wurtzite GaN with Sr on 25% of the cation sites and Si on 25% of the cation sites, stress-free, one quasi-random Ga24Sr12Si12N48 cell
functional: DFT-LDA
remark: not checked against measurements
lattice parameter a: 3.311 Å
lattice parameter c: 5.219 Å

polar orthorhombic (Pca21) HfO2 with La on 6.25% of the cation sites and H on 3.12% of the anion sites, stress-free, one quasi-random Hf30La2O62H2 cell
functional: HSE06 hybrid DFT
remark: not checked against measurements
lattice parameter a: 5.273 Å
lattice parameter b: 5.065 Å
lattice parameter c: 5.099 Å

Cd-doped wurtzite ZnS with Cd on 50% of cation sites, stress-free, one quasi-random Zn24Cd24S48 cell
functional: r2SCAN meta-GGA
remark: not checked against measurements
lattice parameter a: 3.982 Å
lattice parameter c: 6.502 Å

Zr-doped layered hexagonal Zn$_{0.67}$Mg$_{0.33}$O with charge-compensating cation vacancies (Zr on 2.08%, vacancies on 2.08% of cation sites), layers held flat, stress-free, one quasi-random Zn30Mg16ZrO48 cell
functional: r2SCAN meta-GGA
remark: not checked against measurements
lattice parameter a: 3.444 Å
lattice parameter c: 4.397 Å

SrTiO$_{3}$-based perovskite alloy with 2 Ca on the Sr sublattice and 2 Zr on the Ti sublattice per 8 formula units, one quasi-random cell, stress-free, space group P1, pseudocubic axes a ≤ b ≤ c
functional: DFT (PBEsol)
remark: not checked against measurements
lattice parameter a: 3.914 Å
b: 3.914 Å
c: 3.966 Å
cell volume per formula unit: 60.75 Å3

polar orthorhombic (Pca21) Hf$_{0.5}$Zr$_{0.5}$O$_{2}$ with Zn on 6.25% of the cation sites and W on 6.25% of the cation sites, stress-free, one quasi-random Hf14Zr14Zn2W2O64 cell
functional: DFT (PBEsol)
remark: not checked against measurements
lattice parameter a: 5.236 Å
lattice parameter b: 5.014 Å
lattice parameter c: 5.047 Å

B3 (zinc blende) ZnO containing 4.17 at.% substitutional Li (cation-site basis) and 2.08% compensating V_O (O-site basis), stress-free, one quasi-random Zn46Li2O47 cell
functional: DFT-LDA
remark: not checked against measurements
lattice parameter a: 4.494 Å

planar-constrained hexagonal h-AlN with 8.33% of the cations replaced by Be and 8.33% by Hf, stress-free, one quasi-random Al40Be4Hf4N48 cell
functional: r²SCAN+rVV10
remark: not checked against measurements
lattice parameter a: 3.298 Å
lattice parameter c: 4.232 Å

Be-Sn codoped zincblende AlN with 12.5% and 12.5% of the cations replaced, respectively, stress-free, one quasi-random Al36Be6Sn6N48 cell
functional: DFT (PBEsol)
remark: not checked against measurements
lattice parameter a: 4.400 Å

anatase TiO2 with 3 Ta for Ti and 1 Li for Ti in 16 formula units, lowest arrangement found, stress-free, space group Pmm2, the ideal anatase cell's axes a ≤ b
functional: DFT-LDA
remark: not checked against measurements
lattice parameter a: 3.764 Å
b: 3.793 Å
c: 9.515 Å
cell volume per formula unit: 33.96 Å3

Zn$_{0.67}$Mg$_{0.33}$O (wurtzite), Ga content 8.33% of cation sites, compensating cation vacancies 4.17% of cation sites, stress-free, one quasi-random Zn26Mg16Ga4O48 cell
functional: r²SCAN+rVV10
remark: not checked against measurements
lattice parameter a: 3.244 Å
lattice parameter c: 5.089 Å

planar-constrained hexagonal h-AlN with 16.7% of the cations replaced by Ca and 16.7% by Si, clamped to the wurtzite phase's (0001) plane at -1% biaxial strain, one quasi-random Al32Ca8Si8N48 cell
functional: DFT (PBEsol)
remark: not checked against measurements
lattice parameter a: 3.156 Å
lattice parameter c: 4.898 Å

planar-constrained hexagonal h-GaN with 16.7% of the cations replaced by Sr and 16.7% by Ge, stress-free, one quasi-random Ga32Sr8Ge8N48 cell
functional: r²SCAN+rVV10
remark: not checked against measurements
lattice parameter a: 3.457 Å
lattice parameter c: 4.883 Å

planar-constrained hexagonal h-AlN with 12.5% of the cations replaced by Li and 12.5% by Ta, stress-free, one quasi-random Al36Li6Ta6N48 cell
functional: r2SCAN meta-GGA
remark: not checked against measurements
lattice parameter a: 3.353 Å
lattice parameter c: 4.241 Å

polar orthorhombic (Pca21) Hf$_{0.5}$Zr$_{0.5}$O$_{2}$ with Se on 1.56% of the anion sites, stress-free, one quasi-random Hf16Zr16O63Se cell
functional: r2SCAN meta-GGA
remark: not checked against measurements
lattice parameter a: 5.278 Å
lattice parameter b: 5.083 Å
lattice parameter c: 5.104 Å

rock salt Al0.67Sc0.33N with C on 2.08% of the anion sites and O on 2.08% of the anion sites, stress-free, one quasi-random Al32Sc16CN46O cell
functional: r²SCAN+rVV10
remark: not checked against measurements
lattice parameter a: 4.216 Å